Simulation summary

We ran G0W0@ωB97X-D3(BJ)//ωB97X-D3(BJ) on gaseous B(OMe)2 (name: dimethoxoboron) (remark: not checked against measurements) and found that its binding energy of occupied level 1 (counted from the highest, with levels of like energy grouped) is 8.1 eV, its binding energy of occupied level 2 (counted from the highest, with levels of like energy grouped) is 11.1 eV, its binding energy of occupied level 3 (counted from the highest, with levels of like energy grouped) is 12.5 eV, its binding energy of occupied level 4 (counted from the highest, with levels of like energy grouped) is 12.7 eV, its binding energy of occupied level 5 (counted from the highest, with levels of like energy grouped) is 12.7 eV and its binding energy of occupied level 6 (counted from the highest, with levels of like energy grouped) is 13.2 eV.

When gaseous TeOBr2 (name: dibromooxotellurium) is calculated with G0W0@ωB97X-D3(BJ)//ωB97X-D3(BJ), the binding energy of occupied level 1 (counted from the highest, with levels of like energy grouped) is 10.3 eV.

When gaseous EtPO3H2 (name: ethylphosphonic acid) is calculated with G0W0@ωB97X-D3(BJ)//ωB97X-D3(BJ), the binding energy of occupied level 1 (counted from the highest, with levels of like energy grouped) is 11.1 eV, the binding energy of occupied level 2 (counted from the highest, with levels of like energy grouped) is 11.2 eV, the binding energy of occupied level 3 (counted from the highest, with levels of like energy grouped) is 12.6 eV, the binding energy of occupied level 4 (counted from the highest, with levels of like energy grouped) is 12.8 eV, the binding energy of occupied level 5 (counted from the highest, with levels of like energy grouped) is 13.3 eV and the binding energy of occupied level 6 (counted from the highest, with levels of like energy grouped) is 13.4 eV.

We ran G0W0@ωB97X-D3(BJ)//ωB97X-D3(BJ) on gaseous SnH2Et (name: ethyldihydridotin) (remark: not checked against measurements) and found that its binding energy of occupied level 1 (counted from the highest, with levels of like energy grouped) is 8.0 eV, its binding energy of occupied level 2 (counted from the highest, with levels of like energy grouped) is 10.1 eV, its binding energy of occupied level 3 (counted from the highest, with levels of like energy grouped) is 10.5 eV, its binding energy of occupied level 4 (counted from the highest, with levels of like energy grouped) is 11.2 eV, its binding energy of occupied level 5 (counted from the highest, with levels of like energy grouped) is 11.5 eV and its binding energy of occupied level 6 (counted from the highest, with levels of like energy grouped) is 12.9 eV.

We ran G0W0@ωB97X-D3(BJ)//ωB97X-D3(BJ) on gaseous Fe(CO)3(N2) (name: tricarbonyl(dinitrogen)iron) (remark: not checked against measurements) and found that its binding energy of occupied level 1 (counted from the highest, with levels of like energy grouped) is 7.5 eV, its binding energy of occupied level 2 (counted from the highest, with levels of like energy grouped) is 7.7 eV, its binding energy of occupied level 3 (counted from the highest, with levels of like energy grouped) is 8.0 eV, its binding energy of occupied level 4 (counted from the highest, with levels of like energy grouped) is 8.6 eV, its binding energy of occupied level 5 (counted from the highest, with levels of like energy grouped) is 8.9 eV and its binding energy of occupied level 6 (counted from the highest, with levels of like energy grouped) is 14.3 eV.

When gaseous Ir(MeCp)2 (name: bis(methylcyclopentadienyl)iridium) is calculated with G0W0@ωB97X-D3(BJ)//ωB97X-D3(BJ) (remark: not checked against measurements), the binding energy of occupied level 1 (counted from the highest, with levels of like energy grouped) is 4.2 eV, the binding energy of occupied level 2 (counted from the highest, with levels of like energy grouped) is 7.4 eV, the binding energy of occupied level 3 (counted from the highest, with levels of like energy grouped) is 7.7 eV, the binding energy of occupied level 4 (counted from the highest, with levels of like energy grouped) is 7.7 eV, the binding energy of occupied level 5 (counted from the highest, with levels of like energy grouped) is 7.9 eV and the binding energy of occupied level 6 (counted from the highest, with levels of like energy grouped) is 8.0 eV.

We ran G0W0@ωB97X-D3(BJ)//ωB97X-D3(BJ) on gaseous P(NEt2)2(OH) (name: bis(diethylamino)(hydroxy)phosphine) and found that its binding energy of occupied level 1 (counted from the highest, with levels of like energy grouped) is 7.6 eV, its binding energy of occupied level 2 (counted from the highest, with levels of like energy grouped) is 8.6 eV, its binding energy of occupied level 3 (counted from the highest, with levels of like energy grouped) is 9.8 eV, its binding energy of occupied level 4 (counted from the highest, with levels of like energy grouped) is 11.4 eV, its binding energy of occupied level 5 (counted from the highest, with levels of like energy grouped) is 12.0 eV and its binding energy of occupied level 6 (counted from the highest, with levels of like energy grouped) is 12.3 eV.

When gaseous Ge(SH)2 (name: bis(sulfanyl)germanium) is calculated with G0W0@ωB97X-D3(BJ)//ωB97X-D3(BJ), the binding energy of occupied level 1 (counted from the highest, with levels of like energy grouped) is 9.4 eV, the binding energy of occupied level 2 (counted from the highest, with levels of like energy grouped) is 9.7 eV, the binding energy of occupied level 3 (counted from the highest, with levels of like energy grouped) is 10.8 eV, the binding energy of occupied level 4 (counted from the highest, with levels of like energy grouped) is 11.5 eV, the binding energy of occupied level 5 (counted from the highest, with levels of like energy grouped) is 13.5 eV and the binding energy of occupied level 6 (counted from the highest, with levels of like energy grouped) is 14.1 eV.

We ran G0W0@ωB97X-D3(BJ)//ωB97X-D3(BJ) on gaseous Sc(OMe)2 (name: dimethoxoscandium) (remark: not checked against measurements) and found that its binding energy of occupied level 1 (counted from the highest, with levels of like energy grouped) is 5.9 eV, its binding energy of occupied level 2 (counted from the highest, with levels of like energy grouped) is 10.4 eV, its binding energy of occupied level 3 (counted from the highest, with levels of like energy grouped) is 10.5 eV, its binding energy of occupied level 4 (counted from the highest, with levels of like energy grouped) is 14.5 eV, its binding energy of occupied level 5 (counted from the highest, with levels of like energy grouped) is 15.2 eV and its binding energy of occupied level 6 (counted from the highest, with levels of like energy grouped) is 15.2 eV.

We ran G0W0@ωB97X-D3(BJ)//ωB97X-D3(BJ) on gaseous GaHBr2 (name: dibromohydridogallium) and found that its binding energy of occupied level 1 (counted from the highest, with levels of like energy grouped) is 10.8 eV.

We ran G0W0@ωB97X-D3(BJ)//ωB97X-D3(BJ) on gaseous ZrCl3(hfac) (name: trichloro(hexafluoroacetylacetonato)zirconium) (remark: not checked against measurements) and found that its binding energy of occupied level 1 (counted from the highest, with levels of like energy grouped) is 11.0 eV, its binding energy of occupied level 2 (counted from the highest, with levels of like energy grouped) is 11.6 eV, its binding energy of occupied level 3 (counted from the highest, with levels of like energy grouped) is 11.9 eV, its binding energy of occupied level 4 (counted from the highest, with levels of like energy grouped) is 12.1 eV, its binding energy of occupied level 5 (counted from the highest, with levels of like energy grouped) is 12.3 eV and its binding energy of occupied level 6 (counted from the highest, with levels of like energy grouped) is 12.6 eV.

When gaseous SiMe2(NMe2) (name: (dimethylamido)dimethylsilicon) is calculated with G0W0@ωB97X-D3(BJ)//ωB97X-D3(BJ) (remark: not checked against measurements), the binding energy of occupied level 1 (counted from the highest, with levels of like energy grouped) is 6.8 eV, the binding energy of occupied level 2 (counted from the highest, with levels of like energy grouped) is 8.8 eV, the binding energy of occupied level 3 (counted from the highest, with levels of like energy grouped) is 9.5 eV, the binding energy of occupied level 4 (counted from the highest, with levels of like energy grouped) is 10.9 eV, the binding energy of occupied level 5 (counted from the highest, with levels of like energy grouped) is 11.1 eV and the binding energy of occupied level 6 (counted from the highest, with levels of like energy grouped) is 11.9 eV.

When gaseous AsHF (name: fluorohydridoarsenic) is calculated with G0W0@ωB97X-D3(BJ)//ωB97X-D3(BJ) (remark: not checked against measurements), the binding energy of occupied level 1 (counted from the highest, with levels of like energy grouped) is 9.4 eV, the binding energy of occupied level 2 (counted from the highest, with levels of like energy grouped) is 11.4 eV, the binding energy of occupied level 3 (counted from the highest, with levels of like energy grouped) is 11.8 eV, the binding energy of occupied level 4 (counted from the highest, with levels of like energy grouped) is 14.9 eV, the binding energy of occupied level 5 (counted from the highest, with levels of like energy grouped) is 15.4 eV and the binding energy of occupied level 6 (counted from the highest, with levels of like energy grouped) is 15.8 eV.

When gaseous ReO3(OH) (name: hydroxotrioxorhenium) is calculated with G0W0@ωB97X-D3(BJ)//ωB97X-D3(BJ) (remark: not checked against measurements), the binding energy of occupied level 1 (counted from the highest, with levels of like energy grouped) is 12.2 eV, the binding energy of occupied level 2 (counted from the highest, with levels of like energy grouped) is 12.4 eV, the binding energy of occupied level 3 (counted from the highest, with levels of like energy grouped) is 13.0 eV, the binding energy of occupied level 4 (counted from the highest, with levels of like energy grouped) is 13.4 eV, the binding energy of occupied level 5 (counted from the highest, with levels of like energy grouped) is 14.1 eV and the binding energy of occupied level 6 (counted from the highest, with levels of like energy grouped) is 14.9 eV.

We ran G0W0@ωB97X-D3(BJ)//ωB97X-D3(BJ) on gaseous AlMe2(NCO) (name: (isocyanato)dimethylaluminium) and found that its binding energy of occupied level 1 (counted from the highest, with levels of like energy grouped) is 10.3 eV.

When gaseous GaMe3(NCMe) (name: (acetonitrile)trimethylgallium) is calculated with G0W0@ωB97X-D3(BJ)//ωB97X-D3(BJ), the binding energy of occupied level 1 (counted from the highest, with levels of like energy grouped) is 8.8 eV.